Simulation summary

compound & space group & system & method & remark & isotropic hyperfine coupling constant of ¹⁷⁷Hf [MHz] & ¹⁷⁷Hf anisotropic hyperfine parameter b (A∥ = a + 2b) [MHz] \\
\hline
ferroelectric orthorhombic HfO$_2$ & - & tantalum–lanthanum complex (Ta$_\text{Hf}$–La$_\text{Hf}$), charge -3, spin 1/2, about C1 symmetry, nucleus: Hf with 7 O at 2.07 to 2.50 Å, 3.05 Å from the atom with the most spin & HSE06 hybrid DFT & hardly checked against measurements for such a metal; the electron may be partly the host's own; the isotropic part lacks core polarization & 30.2 & 4.30 \\
ordered Hf$_{0.5}$Zr$_{0.5}$O$_2$ & Pc & lanthanum–fluorine complex (La$_\text{Zr}$–F$_\text{O}$), polar orthorhombic phase, Hf and Zr in alternate (001) planes, charge -1, spin 1/2, on the O site with 1 Hf and 2 Zr at a mean 2.11 Å, about C1 symmetry, nucleus: Hf with 7 O at 2.04 to 2.25 Å, 3.48 Å from the atom with the most spin & PBEsol on HSE06 geometries & hardly checked against measurements for such a metal; this charge is never the stable one; the isotropic part lacks core polarization & 9.80 & -0.43 \\